{"compound": "PdAu3Cu2In3", "space_group": "No. 189", "method": "r²SCAN+SOC", "theoretical band gap E_g [eV]": 0.00}